Calculated properties

Compound & Symmetry & System & experimental value & Functional & Remark & Static dielectric constant \\
\hline
BaSr2Ga4O9 & R32 & - & - & r2SCAN meta-GGA & doubtful & 23.6 \\
ordered Mg₀.₄Zn₀.₆S₀.₂Te₀.₈ & #160 & +1% biaxial strain parallel to (112̄0) & - & r2SCAN meta-GGA & - & 9.3 \\
CaB2GeO6 & R-3 & - & - & DFT (PBEsol) & - & 9.3 \\
YCuOSe & #129 & at p = 5 GPa & - & DFT (PBEsol) & - & 16.9 \\
Rb2AuCuSe2 & C2/m & on the lattice of Cs2AuCuSe2 & - & r2SCAN meta-GGA & - & 9.3 \\
Sr3LaY3O9 & R3 & on the lattice of Ba3LaY3O9 & - & DFT (PBEsol) & - & 27.8 \\
LiIrSe₂ & #164 & - & - & DFT (PBEsol) & doubtful & 20.0 \\
MgCd₂S₃ & #164 & - & - & AM05 & - & 25.3 \\
Li₅CuO₄ & #12 & - & - & r2SCAN+D3(BJ) & - & 7.8 \\
Lu₂C₃N₆ & #155 & +2.25% biaxial strain parallel to (101̄0) & - & r2SCAN meta-GGA & - & 9.1 \\
Ca₂CdSO₆ & #148 & - & - & DFT (PBEsol) & - & 17.9 \\
KCl & #63 & - & KCl (Fm-3m): static permittivity = 4.8 & r2SCAN meta-GGA & - & 3.7 \\